Computed values

Formula  Space group  System  Method  Remark  Volume [Å³/atom]
LaPd3Se4  Pm-3n  +0.75% biaxial strain in the (110) plane  DFT-PBE  -  22.7
orthorhombic ordered SrZr0.5Ti0.5O3  Pmm2  -  PBEsol+U  doubtful  13.1